First-principles data

| crystal | system | functional | remark | infrared intensity I⊥ (per cell, field perpendicular to the surface plane) [km/mol] |
|---|---|---|---|---|
| low-cristobalite SiO2(101) (single-silanol coverage: 4.9 nm⁻²) | band of the bend of OH bonded to Si (mixed with the Si-O stretch of OH bonded to Si; motion of the slab's own bonds; one mode per cell) at the reacting site after the step O-MoOCl3* + H2S → O-MoOCl2(SH)* + HCl (earlier: MoOCl4 binds at O-H and loses Cl as HCl), slab model with a cell area of 1.6 nm² | DFT (PBEsol) | not checked against measurements; the product may have lower forms; less sure, as it couples to atoms that were held | 34 |